## AuCu$_{3}$ in P-6m2
GGA-PBEsol results
bulk modulus B$_{0}$: 163 GPa
observed: AuCu3 (phase not stated): bulk modulus 151.8 GPa (300 K, cubic, from single-crystal elastic constants)

## InAlO$_{3}$ in R3c
SevenNet-l3i5+D3(BJ) (machine-learned potential) results
bulk modulus B$_{0}$: 174 GPa

## La$_{4}$Pt$_{4}$Bi$_{3}$Sb in P-43m
MACE-MPA-0+D3(BJ) (machine-learned potential) results
bulk modulus B$_{0}$: 94 GPa

## ordered In$_{0.5}$Ga$_{0.5}$N in C2/m
GGA-PBE results
bulk modulus B$_{0}$: 177 GPa

## HgIn2Te4 in I-42m
GGA-PBEsol results
bulk modulus B$_{0}$: 28 GPa
observed: bulk modulus 29.9 GPa (defect stannite, single crystal, 77 K, ultrasonic)

## CuAu-ordered GaSb$_{0.5}$As$_{0.5}$ in P-4m2
GGA-PBEsol results
bulk modulus B$_{0}$: 60 GPa

## Na2HF in P4/mmm
GGA-PBEsol results
bulk modulus B$_{0}$: 36 GPa

## CuAgO in Cmme
MACE-MPA-0 (machine-learned potential) results
bulk modulus B$_{0}$: 70 GPa

## Sn$_{2}$Si$_{6}$C$_{7}$Ge in P3m1
MACE-MPA-0 (machine-learned potential) results
bulk modulus B$_{0}$: 149 GPa

## ordered Hf$_{2.5}$Zr$_{0.5}$SiO$_{8}$ in I-4m2
MACE-MPA-0+D3(BJ) (machine-learned potential) results
bulk modulus B$_{0}$: 244 GPa

## NaLaGa8 in C2/m
GGA-PBE results
bulk modulus B$_{0}$: 52 GPa

## NaLi$_{3}$TiSe$_{4}$ in P-43m
MACE-MPA-0 (machine-learned potential) results
bulk modulus B$_{0}$: 24 GPa